Simulation summary

r²SCAN+DMFT at 600 K with a fixed double counting, paramagnetic predicts that Fe3RuY2 (R-3m, no. 166) (double counting: fixed, bands: r2scan, kelvin: 600) has an E_g (DMFT, paramagnetic) of 0.0 eV, a largest persistent on-site moment along one axis in the paramagnetic DMFT solution of 1.10 μ_B and a maximum instantaneous local moment along a single axis (DMFT) of 2.08 μ_B.